compound & case & theory & remark & phonon frequency (below which 50% of the heat is carried) [THz] & phonon mean free path (below which 50% of the heat is carried) [nm] \\
\hline
4H-CSi & manganese interstitial defect, 4H polytype, charge +1, no free-carrier scattering, 1e20 defects/cm³, 300 K, relaxation-time approximation & PBEsol (partly with r2SCAN force constants) + T-matrix and Boltzmann transport & the same calculation in r2SCAN missed its lab check on dopants that give free carriers; the defect's scattering is probably a little low & 3.2 & 910 \\